DFT results

r²SCAN on HSE06 geometries run on monoclinic ZrO2 (P2_1/c), pair made of H in an interstitial position and an O vacancy, charge -2, spin 1/2, on the O site with 4 Zr at a mean 2.21 Å, about C1 symmetry, nucleus: Zr with 1 H at 2.07 Å and 6 O at 2.07 to 2.31 Å, 3.27 Å from the atom with the most spin finished: net spin on the atom (in its Voronoi cell) = 0.098 electrons
LAK on r²SCAN geometries run on 3C-SiC (F-43m) with Ge on 0.926% of the C sites (4.5×10²⁰ cm⁻³), periodic array of neutral dopants, at the undoped r2SCAN lattice, no spin-orbit coupling (remark: not checked against measurements; the valence band edge is ill-defined) finished: shift on doping of the lowest level into which the valence band edge splits = -0.112 eV, spectral weight of the lowest level into which the valence band edge splits = 66 %, shift on doping of the second-lowest level into which the valence band edge splits = 0.336 eV, spectral weight of the second-lowest level into which the valence band edge splits = 31 %
r²SCAN on r²SCAN+rVV10 geometries run on clean Mo(110) surface, O atom (bonded to Ru) of intact adsorbed RuO4, coverage = 0.89/nm2 (remark: partly dissociated, with a bond stretched by over 18%; at best metastable, as a reacted form is lower) finished: Bader charge of O (ground state) = -0.62 e
r²SCAN+rVV10 run on one Ca atom on free-standing monolayer h-BN with a 21.8° tilt boundary of pentagons and heptagons, with N-N bonds, where it lands from above, in a periodic sheet of 96 atoms (remark: the cell has a second, opposite boundary) finished: highest filled level relative to the vacuum (on the atom's side) = -4.24 eV, lowest empty level relative to the vacuum (on the atom's side) = -1.81 eV
B2GP-PLYP-D3(BJ)//ωB97X-D3(BJ) run on electron attachment to an isolated Co(CO)2(NO)(OH2) molecule with dissociation into neutral Co(CO)2(OH2) and the NO⁻ anion (remark: not checked against measurements; spin-contaminated) finished: thermochemical threshold energy at 0 K = 1.99 eV
r²SCAN+rVV10 run on vdW heterobilayer (top layer SnS2, bottom layer ZrS2, 0° twist, AbC BcA stacking), sites labeled bottom to top, uppercase for anions and lowercase for cations, strained to the same lattice parameter (remark: not checked against measurements) finished: calculated band gap = 1.42 eV
transition-state theory on CCSD(T)//PBE0-D3(BJ) run on gas-phase reaction Ge(NMe2)4 + H2S → Ge(NMe2)3(SH) + HNMe2 (remark: not checked against measurements; the barrier from the reactants' complex may be much higher) finished: log10 of the rate per molecule in s⁻¹ under 100 Pa of the co-reactant (200 °C) = -5.6, log10 of the rate per molecule in s⁻¹ under 100 Pa of the co-reactant (300 °C) = -4.2, log10 of the rate per molecule in s⁻¹ under 100 Pa of the co-reactant (400 °C) = -3.3
HISS run on diamond-cubic Ge (Fd-3m), N on Ge's site next to Si on Ge's site, net spin 0 μB at charge +1 and 1 μB at charge 0 (remark: this method missed its lab check) finished: transition level above valence band (+1/0) = 0.11 eV, transition level below conduction band (+1/0) = 0.96 eV